Cu2AlBS4 (space group I-4, tetragonal)
functional: r²SCAN+rVV10
lattice thermal conductivity along the most conductive direction at room temperature (BTE, r2SCAN): 8.37 W m⁻¹ K⁻¹
κ_L enhancement of the isotopically pure crystal over natural abundance at room temperature in r2SCAN with van der Waals interactions: 0.79 %

cadmium indium aluminum telluride (CdInAlTe4) (space group I-4, tetragonal)
functional: r²SCAN+rVV10
lattice thermal conductivity along the most conductive direction at room temperature (BTE, r2SCAN): 2.98 W m⁻¹ K⁻¹